Simulation summary

CaSiGe (R3m, No. 160), (11-20) surface plane, slab thickness = 7.8 Å by PET-OMat-S (machine-learned potential) => surface energy per unit area 0.9 J m⁻²
MnFe6 (C2/m), (100) surface, 13.1 Å film by BLYP (remark: doubtful: it includes the strain energy of another functional's geometry) => surface energy per unit area 2.1 J m⁻²
Pd2CaP2 (I4/mmm, No. 139), (100) surface plane, slab thickness = 4.1 Å by GGA-PBE (remark: doubtful: it includes the strain energy of another functional's geometry) => surface energy per unit area 1.0 J m⁻²
rutile germanium dioxide (P4_2/mnm, No. 136), (110) surface plane, slab thickness = 12.7 Å by SevenNet-l3i5+D3(BJ) (machine-learned potential) => surface energy per unit area 1.2 J m⁻²
Cd4MgSTe4 (Cm, No. 8), (010) surface plane, slab thickness = 6.9 Å by GGA-PBE => surface energy per unit area 0.2 J m⁻²
AlGaIn2P4 (P3m1, No. 156), (11-20) surface plane, slab thickness = 4.0 Å by GGA-PBEsol (remark: doubtful: it includes the strain energy of another functional's geometry) => surface energy per unit area 0.6 J m⁻²
scandium oxide (C2/m, No. 12), (100) surface plane, slab thickness = 16.9 Å by PW91 (remark: doubtful: it includes the strain energy of another functional's geometry) => surface energy per unit area 1.0 J m⁻²
PdPtGeSi (Pmn2_1, No. 31), (100) surface plane, slab thickness = 3.6 Å by PET-OMat-S (machine-learned potential) => surface energy per unit area 0.9 J m⁻²
C49 zirconium disilicide, (001) surface plane, slab thickness = 7.3 Å by PBE+rVV10L (remark: doubtful: it includes the strain energy of another functional's geometry) => surface energy per unit area 1.8 J m⁻²
titanium dioxide (P3_221, No. 154), (10-11) surface plane, slab thickness = 3.9 Å by GGA-PBEsol => surface energy per unit area 0.5 J m⁻²; vs experimental value: TiO2 (rutile, P42/mnm): mean surface energy = 2.2 J/m² (calorimetry)
ZrSiTe (P4/nmm), (100) surface, 9.2 Å film by PET-MAD-S 1.6 (machine-learned potential) => surface energy per unit area 1.5 J m⁻²
alpha-strontium disilicide, (001) surface plane, slab thickness = 8.1 Å by GGA-PBEsol => surface energy per unit area 1.0 J m⁻²